1. FeOsLa2Si4 [Pm, #6]: GGA-PBEsol average volume per atom 18 Å^3/atom
2. AgBr3 [R-3m], (10-10) surface, 12.1 Å film: r²SCAN VBM depth below vacuum 6.5 eV
3. Sr4Bi2O [P21/m], neutral Sr vacancy (site 3 of 3), 28-atom cell: HSE calculated largest gap near E_F 0.753 eV, calculated energy separation between the highest filled and lowest empty states 0.753 eV
4. stannite-type SnHgCu2Te4, Bi substitutional on Sn (BiSn), 1 in 4: MACE-MPA-0 (machine-learned potential) substitutional energy 0.6 eV
5. AlIn6Sb7 [I-4m2, #119], neutral In vacancy defect (VIn) (site 3 of 3), 28-atom cell, from the pure elements: GGA-PBEsol formation energy E_f 2.5 eV
6. GaFe2Mn [Immm, #71], (010)-oriented surface, 8.0 Å film: GGA-PBEsol net spin moment 1.7 μB per atom
7. Sn7ZnIr4 [Immm, #71], close pair: r²SCAN near-Fermi-level density of states (DOS, window half-width ≈ 0.4 eV) 0.493 states/eV per atom
8. Ti3ZrC2S2 [P3m1, #156], (11-20)-oriented surface, 8.1 Å film: DFT-LDA work function φ 3.9 eV
9. ThCr2Si2-type SrCo2Si2 [I4/mmm], (100) surface, 3.9 Å film: HSE work function φ 3.4 eV
10. IrFeO4 [I41md, #109], Ga substitutional on Fe (GaFe), 1 in 4: vdW-DF-cx near-Fermi-level density of states (DOS, window half-width ≈ 0.4 eV) 0.525 states/eV per atom, spin polarization ratio near the Fermi energy -13.70 %, net magnetic moment of the simulation cell (spin only) 1.227 μ_B, maximum local spin moment 1.309 μ_B
11. CrMo [Cmmm, #65], (010)-oriented surface, 6.4 Å film: DFT-LDA calculated VBM–CBM gap 0.0 eV
12. BaCaGa [P4/nmm]: r²SCAN E_form -0.3 eV per atom
13. Ag2Au10La [P-1, #2]: r²SCAN lattice parameter a 5.581 Å, b 7.228 Å, cell parameter along the c axis 7.275 Å
14. gamma-Nb4N3, Mg substitutional on Nb (MgNb) (4-fold site), 1 in 20: r²SCAN near-Fermi-level density of states (DOS, window half-width ≈ 0.4 eV) 0.379 states/eV per atom
15. Sc6O [P-31m, #162], neutral Sc vacancy defect (VSc), 28-atom cell, Sc-rich: WC (remark: doubtful: it includes the strain energy of another functional's geometry) formation energy E_f 2.4 eV
16. MoW3GeSi7 [Imm2, #44], neutral W vacancy defect (VW) (next to 2 Ge and 8 Si), 36-atom cell: AM05 near-Fermi-level density of states (DOS, window half-width ≈ 0.4 eV) 0.139 states/eV per atom
17. CrK2OF5 [Cmcm, #63], S substitutional on F (SF) (site 2 of 3), 5% S: GGA-PBEsol net magnetic moment of the simulation cell (spin only) 5 μ_B, maximum local spin moment 2.004 μ_B
18. orthorhombic CoSe2 [Pnnm], Mg substituting for Co, 1 in 8: DFT-LDA (remark: doubtful: it includes the strain energy of another functional's geometry) substitutional energy -0.4 eV
19. SnY4Te4 [C2/m, #12]: r²SCAN lattice parameter a 14.63 Å, b 4.380 Å, cell parameter along the c axis 10.77 Å, conventional unit cell angle β 120.1 deg
20. YInO3 [P63cm], Ti substituting for In, 1 in 6: optB88-vdW (remark: doubtful: it includes the strain energy of another functional's geometry) substitutional energy -3.6 eV
21. MnCrMg6O8 [P4/mmm, #123]: GGA-PBEsol near-Fermi-level density of states (DOS, window half-width ≈ 0.4 eV) 0.154 states/eV per atom, spin polarization ratio near the Fermi energy -25.48 %, maximum local spin moment 4.024 μ_B
22. PdPt2Ca4 [R-3m, #166]: HSE E_form -0.8 eV per atom
23. Hf2Zr2S7Se [Cm]: v2-sregTM calculated VBM–CBM gap 1.0 eV
24. WZnCd2O6 [P21/c, #14], In substitutional on Zn (InZn), 1 in 4: r2SCAN+D3(BJ)-ATM substitutional energy 0.7 eV
25. Sb4Se4TeS [C2/m, #12]: DFT-LDA (remark: doubtful: it includes the strain energy of another functional's geometry) formation energy referenced to the R-3m phases of Sb2Se2Te and Sb2Se2S 20.38 meV/atom
26. SnCuScS3 [P21/m, #11], neutral interstitial He (He_i), 36-atom cell, from the pure elements: DFT-LDA (remark: doubtful: it includes the strain energy of another functional's geometry) formation energy E_f 0.4 eV
27. VCl3 [P-31m], sheet, 1 layer: HSE06+D3 maximum local spin moment 1.888 μ_B
28. Hf6NiTe2 [P31m]: TM near-Fermi-level density of states (DOS, window half-width ≈ 0.4 eV) 0.635 states/eV per atom
29. Hf2AsP [R-3m, #166], (10-10)-oriented surface, 5.3 Å film: HSE work function φ 4.1 eV
30. Hg2Cd3S2Te3 [Cm, #8], (010)-oriented surface, 4.4 Å film: HSE calculated lowest direct bandgap 2.495 eV
31. coesite (SiO2) [C2/c, #15], Zn substitutional on Si (ZnSi) (site 1 of 2), 1 in 8: mBJ net magnetic moment of the simulation cell (spin only) 2 μ_B, maximum local spin moment 0.714 μ_B
32. BiSn4La3 [I4/mcm, #140]: GGA-PBEsol near-Fermi-level density of states (DOS, window half-width ≈ 0.4 eV) 0.591 states/eV per atom